First-principles data

freestanding Hf0.5Zr0.5O2 membrane with (011) faces and 8 cation layers, derived from the centrosymmetric Pbcn polymorph, Miller indices referred to a 4.9 × 5.7 × 5.2 Å cell, alternating Hf and Zr planes, 2 H2O adsorbed per 38 Å² cell on each surface by LDA on r2SCAN+rVV10 geometries (remark: not checked against measurements) -> energy of the crystal that it was cut from relative to the bulk monoclinic (P21/c) phase 194.4 meV per cation